Within LAK on r²SCAN geometries, an O atom (bonded to 1 In, 1 Ga and 1 Zn; 3.97 Å from the defect) at an O vacancy (charge +2; the missing O was bonded to 1 In, 1 Ga and 1 Zn; nearest metals In at 2.2 Å, Zn at 2.7 Å, Ga at 2.8 Å, Zn at 3.0 Å and Zn at 3.2 Å) in a-InGaZnO₄ (low density, 5.24 g/cc) (remark: such values missed their lab check; a learned potential made the glass) is found to have a C_Q(¹⁷O) of 3.56 MHz.
An O atom (neighbours Ga at 1.90 Å (which has 5 O), Ga at 1.99 Å (4 O), In at 2.13 Å (6 O), In at 2.43 Å (6 O); 2.79 Å from the defect) at an O vacancy (charge +2; the missing O was bonded to 1 In and 2 Ga; nearest metals Ga at 2.3 Å, Ga at 2.4 Å, In at 2.4 Å, Ga at 3.1 Å and Ga at 3.1 Å) in amorphous indium-gallium oxide (2:1 In:Ga) was studied in r2SCAN (remark: such values missed their lab check; a learned potential made the glass; the structure isn't a minimum in HSE06; includes a lasting rearrangement of the glass), where its C_Q(¹⁷O) equals -3.20 MHz and its electric field gradient asymmetry parameter equals 0.42.
Within r2SCAN, an O atom (bonded to 2 In and 1 Ga; 3.74 Å from the defect) at an O vacancy (charge +2; the missing O was bonded to 1 In and 2 Ga; nearest metals Ga at 1.7 Å, Ga at 1.8 Å, In at 2.1 Å, Ga at 3.0 Å and Ga at 3.2 Å) in amorphous indium-gallium oxide (1:1 In:Ga) (remark: such values missed their lab check; a learned potential made the glass) is found to have a C_Q(¹⁷O) of 3.73 MHz and an electric field gradient asymmetry parameter of 0.85.